Ag2SrY [Fm-3m, cubic] by LDA → formation energy -0.2 eV/atom
PtSiV [P63/mmc, hexagonal] by PBEsol → formation energy -0.6 eV/atom
PtTa2Ti3 [R-3m, rhombohedral] by LDA (remark: doubtful: it includes the strain energy of another functional's geometry) → formation energy -0.3 eV/atom
BiCdGaSe [R3m, rhombohedral] by r2SCAN → formation energy -0.4 eV/atom